Computed values

Within MACE-MPA-0 (machine-learned potential), Co4FeZr (space group F-43m, #216) is found to have a cell volume per atom of 13.0 Å^3/atom.

HgO2 (space group Pa-3, #205) (at 10 GPa) was studied in PBEsol (remark: without LO-TO splitting), where its highest phonon wavenumber at q = 0 (without LO–TO splitting) equals 829 cm-1.

Within r2SCAN, ordered ScHf0.5Zr0.5NO2 (space group C2, #5) is found to have a lowest zone-center optical phonon frequency (negative if imaginary) of 38.35 cm-1, a mean electronic dielectric constant ε∞ of 5.751 and a long-wavelength index of refraction (isotropic average) of 2.398.

Within PBEsol, ZrCr2Mn (space group F-43m) (on the lattice of TiCr2Mn) is found to have a DOS within ~0.2 eV of EF of 0.609 states/eV per atom, an average Fermi velocity of 4.339 10⁵ m/s and a largest on-site spin moment of 0.000 μ_B.

NaCa2TaO5 (space group Immm) was studied in HSE06, where its transverse sound velocity vt of the polycrystalline aggregate equals 3.219 km/s and its Debye temperature derived from elastic moduli equals 444.7 K.

Within r2SCAN, BBa2BrN2 (space group R-3m, #166) is found to have a lowest zone-center optical phonon frequency (negative if imaginary) of 39.16 cm-1, a lattice thermal conductivity at room temperature, averaged over x, y and z of 3.221 W m⁻¹ K⁻¹, a κL (⊥ c, 300 K) of 3.933 W m⁻¹ K⁻¹, a lattice contribution to the c-axis thermal conductivity at room temperature of 1.798 W m⁻¹ K⁻¹ and a mean κ_lat of the monoisotopic crystal at room temperature of 3.244 W m⁻¹ K⁻¹.

Within r2SCAN+rVV10, MnO6Pd2Pt (space group Cmmm, #65) (remark: doubtful: it includes the strain energy of another functional's geometry) is found to have a formation energy per atom of -0.98 eV atom⁻¹.

AlAs4BGa2 (space group P-42m, #111) was studied in r2SCAN, where its cell volume per atom equals 20.3 Å^3/atom.

Within MACE-MPA-0 (machine-learned potential), ordered Sr0.5Ca0.5PtGeSi2 (space group Amm2, #38) is found to have a B0 of 93 GPa.

Na4AgF4Br (space group Cm) was studied in r2SCAN, where its theoretical density equals 3.724 g/cm3, its mean distance to the closest neighbouring atom equals 2.256 Å, its a equals 10.91 Å, its b-axis length equals 5.229 Å, its c lattice constant equals 7.552 Å and its ∠(a, c) of the conventional cell equals 132.6 deg.

Within r2SCAN, Cr2MnMo3V6 (space group Cmmm, #65) (+2.4% uniaxial strain along [010]) is found to have a DOS within ~0.4 eV of EF of 0.757 states/eV per atom, a ΔE vs. the undeformed cell of 2.907 meV/atom and a uniaxial stress (tension positive) of 3.304 GPa.

HfZr2TiO8 (space group I-42m) (+1% biaxial strain in the (001) plane) was studied in r2SCAN, where its lowest zone-center optical phonon frequency (negative if imaginary) equals 99.08 cm-1.

PbSi7 (space group P3m1) was studied in r2SCAN, where its cell volume per atom equals 22.1 Å^3/atom.

Within HSE06, AgAl3As2Te2 (space group P-4m2, #115) (-0.8% biaxial strain in the (100) plane) is found to have a calculated min. direct gap of 1.592 eV.

S2Se2Te3Zn7 (space group C2/m, #12) was studied in PBEsol, where its formation energy per atom equals -0.33 eV atom⁻¹.

Within TM, IrPtRh2 (space group I-4m2, #119) is found to have a cell volume per atom of 14.1 Å^3/atom.

Within PBEsol, Ba2IP (space group P-3m1, #164) is found to have a GH of 14.06 GPa, a VRH-averaged elastic modulus E of 35.87 GPa, an elastic stiffness coefficient c11 of 44.38 GPa, an elastic stiffness coefficient c12 of 20.17 GPa and an elastic stiffness coefficient c13 of 14.03 GPa.

Within revM11, ClISr (space group P4/nmm, #129) (on the lattice of SrBrI) is found to have a calculated band-gap energy of 9.24 eV.

SbSiTa (space group P4/nmm, #129) was studied in PBEsol, where its lowest zone-center optical phonon frequency (negative if imaginary) equals 88.37 cm-1, its phonon-limited in-plane resistivity ρab at room temperature equals 25.59 μΩ·cm, its phonon-induced electrical resistivity in the c direction at room temperature equals 33.66 μΩ·cm, its dimensionless electron–phonon coupling λel-ph equals 0.152 and its 300 K electron mean free path equals 14.01 nm.

Within r2SCAN, Co3Ni2Pd (space group P-6m2, #187) (-1% biaxial strain in the (11-20) plane) is found to have a DOS within ~0.2 eV of EF of 0.923 states/eV per atom, a spin polarization near EF of -69.99 %, a largest on-site spin moment of 2.033 μ_B, a ΔE vs. the undeformed cell of 2.213 meV/atom and an avg. in-plane stress (+ = tension) of -3.162 GPa.

GeIrTa (space group P-6m2, #187) was studied in vdW-DF-cx, where its cell volume per atom equals 15.4 Å^3/atom.

CdRhNiPb (space group F-43m) was studied in LDA, where its cell volume per atom equals 15.9 Å^3/atom.

Within AM05, Cs2NaNbSe4 (space group I-42m, #121) is found to have a formation energy per atom of -1.17 eV atom⁻¹.

Within HSE06, Al3Ba3Ge2O14Sb (space group P321, #150) (on the lattice of Ba3Ga3Ge2SbO14) is found to have a calculated min. direct gap of 5.331 eV.

KMgCdInSe2S2 (space group C2) was studied in r2SCAN, where its static dielectric constant ε0 equals 8.3.

ordered In0.25Ga0.75Sb0.5As0.5 (space group Amm2, #38) was studied in SevenNet-0 (machine-learned potential), where its Debye temperature derived from elastic moduli equals 200.7 K.

FeHf2Mn3 (space group R-3m, #166) (+2% uniaxial strain along [0001]) was studied in PBEsol+SOC, where its magnetic moment equals 0.51 μ_B/atom.

Within PET-OMat-S (machine-learned potential), AgAlIn2 (space group Amm2, #38) is found to have a B0 of 47 GPa.

AuK3S2 (space group R-3c, #167) was studied in LDA, where its electron effective mass m* equals 0.49 m_0.

Within r2SCAN+D4+SOC, BiCa2OSbSr2 (space group I4mm, #107) (+2% uniaxial strain along [001]) is found to have a ΔE vs. the undeformed cell of 2.466 meV/atom and a uniaxial stress (tension positive) of 1.363 GPa.

Within r2SCAN+D3(BJ)-ATM, Rb4H2O2BrCl (space group Pm) is found to have a maximum phonon frequency at Γ (simulation cell) of 3770 cm-1 and an excess enthalpy over a mechanical mixture of P21/m Rb2HOBr and P21/m Rb2HOCl of 2.323 meV/atom.

Within PET-OMat-S (machine-learned potential), Fe5Ir (space group Cmmm, #65) (remark: without LO-TO splitting) is found to have a highest phonon wavenumber at q = 0 (without LO–TO splitting) of 291 cm-1.